First-principles data

According to PET-MAD-S 1.6 (machine-learned potential), rhombohedral In₅Ga₂P₃Sb₄ (space group R3m) has a Voigt–Reuss–Hill shear modulus of 23.55 GPa, a Hill Young's modulus E_H of 61.05 GPa, a stiffness matrix element C11 of 78.93 GPa, a stiffness matrix element C12 of 32.53 GPa, a stiffness matrix element C13 of 31.54 GPa and a stiffness matrix element C33 of 102.9 GPa.
At the rev-vdW-DF2 level, trigonal tribarium diantimonide (space group P3̄m1) shows a Voigt–Reuss–Hill shear modulus of 12.15 GPa, a Hill Young's modulus E_H of 31.63 GPa, a stiffness matrix element C11 of 45.59 GPa, a stiffness matrix element C12 of 23.37 GPa and a stiffness matrix element C13 of 18.44 GPa.
According to PBEsol, Cs2VOF5 (space group I4mm) has a Voigt–Reuss–Hill shear modulus of 6.21 GPa, a Hill Young's modulus E_H of 16.55 GPa, a stiffness matrix element C11 of 25.24 GPa, a stiffness matrix element C12 of 12.41 GPa and a stiffness matrix element C13 of 12.43 GPa.
According to SevenNet-l3i5 (machine-learned potential), YLu3Zn2In2 (space group I4mm) (remark: doubtful: it relaxed to a cell whose proportions differ from the given one's by over 8%) has a Voigt–Reuss–Hill shear modulus of 15.47 GPa, a Hill Young's modulus E_H of 42.78 GPa, an ω_max(Γ) of the simulation cell of 135.9 cm-1, a mixing energy relative to Y₂ZnIn and Lu₂ZnIn in the P4/mmm structure of 1.452 meV/atom, a Hill-averaged Poisson ratio of 0.383 and a longitudinal wave velocity of the polycrystalline aggregate of 3.093 km s⁻¹.
According to MACE-MPA-0 (machine-learned potential), trigonal Ti₆Al₂O (space group P3̄m1) (remark: doubtful: the cell is unstable against strain in DFT) has a Voigt–Reuss–Hill shear modulus of 72.36 GPa, a Hill Young's modulus E_H of 187.9 GPa, a stiffness matrix element C11 of 239.6 GPa, a stiffness matrix element C12 of 123.9 GPa, a stiffness matrix element C13 of 95.99 GPa and a stiffness matrix element C33 of 286.7 GPa.
At the MACE-MPA-0 (machine-learned potential) level, monoclinic AlIn₂BNP₃ (space group Cm) shows a Voigt–Reuss–Hill shear modulus of 24.87 GPa, a Hill Young's modulus E_H of 66.26 GPa, an ω_max(Γ) of the simulation cell of 705.1 cm-1, a mixing energy relative to Al₃BNP₃ and In₃BNP₃ in the Cm structure of -24.35 meV/atom, a Hill-averaged Poisson ratio of 0.332 and a longitudinal wave velocity of the polycrystalline aggregate of 4.849 km s⁻¹.
At the PET-MAD-S 1.6 (machine-learned potential) level, rhombohedral Lu₂InSe (space group R3̄m) shows a Voigt–Reuss–Hill shear modulus of 27.61 GPa, a Hill Young's modulus E_H of 72.41 GPa, a stiffness matrix element C11 of 103.7 GPa, a stiffness matrix element C12 of 42.81 GPa, a stiffness matrix element C13 of 46.42 GPa and a stiffness matrix element C33 of 96.05 GPa.
According to SevenNet-0 (machine-learned potential), Ca2NiP (space group Amm2) has a Voigt–Reuss–Hill shear modulus of 23.64 GPa, a Hill Young's modulus E_H of 61.79 GPa, a Hill-averaged Poisson ratio of 0.307, a longitudinal wave velocity of the polycrystalline aggregate of 5.088 km s⁻¹, a speed of sound (shear waves, polycrystal) of 2.686 km s⁻¹ and a Debye temperature from elastic constants of 321.4 K.